Calculated properties

| formula | system | functional | remark | result |
|---|---|---|---|---|
| silicon (100)-(2×1) with a single hydrogen on each dimer atom | etch step (*Si)2(*SiH)SiF + HF(g) + HF(g) → (*Si)(*SiH)SiF2 + *SiH + HF(g) (HF breaking the Si-Si back bond, with a second HF as the proton's relay), 1.18 nm² cell | r2SCAN+rVV10 | - | ΔZPE of activation from the adsorbed state -0.15 eV; zero-point energy correction to the transition-state energy, relative to the separated reactants 0.00 eV; ZPE correction to the coadsorption energy of the two reactant molecules before reaction 0.15 eV; ΔE_ZPE for the reaction, from isolated reactants to isolated products 0.02 eV |
| clean Si(001)-2×1 | reaction Si2H6(g) → Si2H5* + H* (dissociative adsorption; Si2H5 goes to the Ge atom and H to the Si atom) at neighbouring atoms of two dimers in one row (bare Si and bare Ge), 2.36 nm² cell | r2SCAN+rVV10 | - | zero-point vibrational energy (ZPVE) correction to the barrier height, measured from the adsorbed state -0.06 eV; zero-point energy correction to the transition-state energy relative to the separated reactants -0.04 eV; change in zero-point energy on adsorption, before reaction 0.02 eV |
| a-SiO2 surface, OH coverage 4.1 nm⁻² | reaction O-H* + Si(nPr)Cl3 → O-Si(nPr)Cl2* + HCl (first ligand exchange), 1.45 nm² cell | r2SCAN+rVV10 | one patch of a glass that a learned potential made | zero-point vibrational energy (ZPVE) correction to the barrier height, measured from the adsorbed state -0.02 eV; zero-point energy correction to the transition-state energy relative to the separated reactants 0.00 eV; change in zero-point energy on adsorption, before reaction 0.02 eV; change in zero-point energy from the separated reactants to the separated products -0.12 eV |
| Ge(100) (2×1) surface with two H per dimer, one on each dimer atom | reaction Ge-H* + ZnEt2 → Ge-ZnEt* + C2H6 (ligand exchange on a hydrogen-ended surface), 1.28 nm² cell | r2SCAN+rVV10 | - | zero-point vibrational energy (ZPVE) correction to the barrier height, measured from the adsorbed state -0.03 eV; zero-point energy correction to the transition-state energy relative to the separated reactants -0.03 eV; change in zero-point energy on adsorption, before reaction 0.00 eV; change in zero-point energy from the separated reactants to the separated products 0.09 eV |
| Nb(110) with a terrace Br coverage of 0.8 nm⁻² | etch step *NbBr + *Br → NbBr2(g) (the Nb is an adatom, and takes Br from the terrace), 1.23 nm² cell | r2SCAN+rVV10 | - | ΔZPE of the barrier -0.01 eV |
| Si(001)-(2×1), bare except at the reaction site | reaction H* + H* → H2(g) (recombinative desorption) at neighbouring atoms of two dimers in one row (Si-H and C-H), 2.36 nm² cell | r2SCAN+rVV10 | - | ZPE correction to the barrier -0.20 eV |
| bare Mo(110) | reaction Cl* + SiMe3* → SiMe3Cl (ligand's removal by a reducing agent's fragment; following SiMe3Cl → SiMe3* + Cl*; the grafted Si is bonded to three Mo of the surface), 1.12 nm² cell | r2SCAN+rVV10 | - | ZPE correction to the barrier 0.01 eV; zero-point vibrational energy (ZPVE) correction to the reaction energy for forming the separated products 0.03 eV |
| fluorinated wz-ZnO(10-10), 11.9 F nm⁻² | ligand transfer F* + Zn(CH3)2 → CH3* + ZnF(CH3), which hands CH3 to a top Zn atom (originally bonded to 4 F and 1 O), 1.34 nm² cell | r2SCAN+rVV10 | other bonds change too; the surface is metastable, as it has a lower form | zero-point correction to the activation barrier (from an intermediate) 0.01 eV; zero-point energy correction to the transition-state energy, relative to the separated reactants 0.03 eV; ΔE_ZPE for the reaction, from isolated reactants to isolated products 0.02 eV |
| β-Si3N4(0001) with 6.0 surface NH2 and 6.0 surface NH species per square nanometre | reaction N-HfCl3* + N2H4 → N-HfCl2(NHNH2)* + HCl (co-reactant's ligand exchange; following N-H* + HfCl4 → N-HfCl3* + HCl; the grafted Hf is bonded to one N and three NH2 of the surface), 1.50 nm² cell | r2SCAN+rVV10 | - | zero-point correction to the activation barrier (from an intermediate) -0.13 eV; zero-point energy correction to the transition-state energy relative to the separated reactants -0.06 eV; change in zero-point energy on adsorption, before reaction 0.06 eV; change in zero-point energy from the separated reactants to the separated products -0.11 eV |